* cubic HoTl(111) on rhombohedral InF₃(0001): r²SCAN+rVV10 smallest cross-interface atomic separation 2.12 angstrom, interface dipole Δ -1.98 eV
* cubic Al(100) on cubic Lu₂O₃(110): r²SCAN+rVV10 smallest cross-interface atomic separation 1.86 angstrom, interface dipole Δ 2.96 eV
* hexagonal Pm(0001) on hexagonal AlN(0001)A, coincidence cell 2: r²SCAN+rVV10 smallest cross-interface atomic separation 2.34 angstrom, interface dipole Δ 0.230 eV
* rhombohedral Zr₃O(101̄1) on cubic ZnS(110): r²SCAN+rVV10 smallest cross-interface atomic separation 2.55 angstrom, interface dipole Δ -1.36 eV
* tetragonal IrO₂(110) on cubic NaCl(100): r²SCAN+rVV10 smallest cross-interface atomic separation 2.25 angstrom, interface dipole Δ 2.35 eV
* hexagonal Ta₂GaC(0001) on orthorhombic InS(101): r²SCAN+rVV10 smallest cross-interface atomic separation 2.48 angstrom, interface dipole Δ 0.707 eV
* cubic Cs(110) on tetragonal NbP(101): r²SCAN+rVV10 smallest cross-interface atomic separation 3.20 angstrom, work function difference (Cs minus NbP) -3.33 eV
* cubic Ni(111) on hexagonal AlN(0001)A: r²SCAN+rVV10 smallest cross-interface atomic separation 1.75 angstrom, interface dipole Δ -0.365 eV